Simulation summary

Compound	Symmetry	Case	Functional	Remark	Substitution energy [eV]
zinc-blende InAs	-	C dopant on an As site (C_As), 1/16 substitution	TM	doubtful: it includes the strain energy of another functional's geometry	2.91
BaIrNiZn	R3m	Au substituting for Zn, 1 in 8	HSE	-	0.28
K1 P3 Zn4	R-3m	Cu dopant on a Zn site (Cu_Zn) (4-fold site), 1/16 substitution	r²SCAN+D4+SOC	doubtful: it includes the strain energy of another functional's geometry	0.54
Al2 Ir2 Mn1 Ni1 Zr2	P-4m2	Mo dopant on a Zr site (Mo_Zr), 1/8 substitution	GGA-PBEsol	-	1.37
Mo1 Se6 Te2 W3	Cm	I dopant on a Te site (I_Te), 1/4 substitution	rVV10	-	0.66
Nb2Tl5S4Br9	C2/m	Cd substituting for Tl (6-fold site), 1 in 10	optB88-vdW	doubtful: it includes the strain energy of another functional's geometry	1.44
Au1 Ba2 S3	C2/m	Bi dopant on an Au site (Bi_Au), 1/5 substitution	SevenNet-0 (machine-learned potential)	-	-0.13
PdNi2S4	I41/amd	Zn substituting for Ni, 1 in 8	r²SCAN	-	0.48